First-principles data

SnGe5Si2 (space group Amm2), neutral Ge monovacancy (site 2 of 4), calculated in a cell of 32 atoms by HSE06 -> computed gap between filled and empty levels 0.000 eV
CuAu-ordered CuInS2 (space group P-4m2), Ni substituting for In, 1 in 8 by r2SCAN (remark: doubtful: the moment doesn't fit the electron count, so bands are partly filled on this k-mesh) -> computed gap between filled and empty levels 0.000 eV
Si2GeSn (space group P1), neutral Ge-on-Si antisite (next to 3 Ge and 1 Sn), 32-atom cell by BEEF-vdW -> computed gap between filled and empty levels 0.028 eV
Rb2SiH5F (space group I4mm), neutral H monovacancy (site 1 of 2), calculated in a cell of 36 atoms by DD-PBE0 -> computed gap between filled and empty levels 3.203 eV, net spin moment of the cell 1 μB, largest spin moment on one atom 0.134 μB
InGaAs2 (space group Pmm2), Bi substituting for As (next to 3 Ga and 1 In), 1 in 12 by r²SCAN+SOC -> computed gap between filled and empty levels 0.000 eV
LaCu3S3 (space group R-3), Ti substituting for La, 1 in 4 by WC -> computed gap between filled and empty levels 0.102 eV
Mg3Cd3Zn2O8 (space group Amm2), neutral O monovacancy (next to 2 Mg and 4 Zn), calculated in a cell of 32 atoms by PBEsol -> computed gap between filled and empty levels 0.000 eV
Sc6AlN7 (space group R-3m), C substitutional on N (site 1 of 4), doped with 4.76% carbon by PBEsol -> computed gap between filled and empty levels 0.000 eV
Ga4As3Bi (space group C2) by LDA -> computed gap between filled and empty levels 0.000 eV
Ba2Si (space group P31m) by HISS -> computed gap between filled and empty levels 0.135 eV
Ba2V3O9 (space group P21) by M08-SO -> computed gap between filled and empty levels 6.940 eV, largest spin moment on one atom 1.072 μB
In2SnMoO8 (space group Cmmm), neutral Mo-on-In antisite, calculated in a cell of 24 atoms by HSE06 -> computed gap between filled and empty levels 1.443 eV, net spin moment of the cell 1 μB, largest spin moment on one atom 0.887 μB
C54 RuAl2 by AM05 -> computed gap between filled and empty levels 0.077 eV
BaMo6Te6 (space group P-6), Sb substitutional on Mo (site 1 of 2), site fraction 1/12 by LDA (remark: doubtful: the moment doesn't fit the electron count, so bands are partly filled on this k-mesh) -> computed gap between filled and empty levels 0.000 eV
HgZnSe2 (space group P1), neutral Zn monovacancy (site 1 of 2), calculated in a cell of 32 atoms by LDA -> computed gap between filled and empty levels 0.000 eV
Cu6MnWSe8 (space group P-4m2), neutral Se monovacancy (next to 3 Cu and 1 Mn), calculated in a cell of 32 atoms by r2SCAN -> computed gap between filled and empty levels 0.000 eV
CdIn2O4 (space group I41/amd), C substitutional on O, site fraction 1/16 by PBEsol+D3(BJ) (remark: doubtful: the moment doesn't fit the electron count, so bands are partly filled on this k-mesh) -> computed gap between filled and empty levels 0.000 eV
Y4ZnSe3 (space group Pm-3m) by vdW-DF-cx -> computed gap between filled and empty levels 0.000 eV
In6AlP6Sb (space group R3m) by LDA -> computed gap between filled and empty levels 0.000 eV
Cd3SeTe2 (space group C222), As substitutional on Te (site 2 of 3), doped with 12.5% arsenic by B3LYP -> computed gap between filled and empty levels 0.000 eV
BaOsCoO6 (space group P312), neutral Ba self-interstitial, calculated in a cell of 27 atoms by r2SCAN -> computed gap between filled and empty levels 0.000 eV
In3GaAs4 (space group P3m1), Sn substitutional on Ga, site fraction 1/4 by HSE03 -> computed gap between filled and empty levels 0.000 eV
Sn3Ge2Si3 (space group P3m1) by HSE06 -> computed gap between filled and empty levels 0.184 eV
SnSi10C (space group Pm), Ga substituting for Si (site 10 of 10), 1 in 40 by HSE06 -> computed gap between filled and empty levels 0.000 eV
MgAuF5 (space group P-1), In substitutional on Mg, site fraction 1/4 by r²SCAN+rVV10 -> computed gap between filled and empty levels 0.776 eV
BaInSb (space group Pnma), Bi substituting for Sb, 1 in 8 by OFR2 -> computed gap between filled and empty levels 0.000 eV
enargite-type Cu3PSe4, Ni substitutional on P, site fraction 1/4 by HSE06 (remark: doubtful: a missing or small moment may come from starting with too little spin, or none) -> computed gap between filled and empty levels 0.000 eV
Mo4S5Se3 (space group P3m1), neutral Se monovacancy (site 3 of 3), calculated in a cell of 36 atoms by r²SCAN+D3(BJ) -> computed gap between filled and empty levels 0.022 eV
Ga8P5Sb3 (space group R3), neutral P-on-Ga antisite (next to 2 P and 2 Sb), calculated in a cell of 32 atoms by HSEsol -> computed gap between filled and empty levels 0.076 eV
B20 CoSi, Sb substitutional on Co, doped with 25% antimony by r2SCAN (remark: doubtful) -> computed gap between filled and empty levels 0.000 eV
Cu2ZnSnS4 (space group I-42m), Bi substitutional on Cu, site fraction 1/10 by PBEsol -> computed gap between filled and empty levels 0.000 eV
WMo3 (space group Fm-3m) by r2SCAN -> computed gap between filled and empty levels 0.000 eV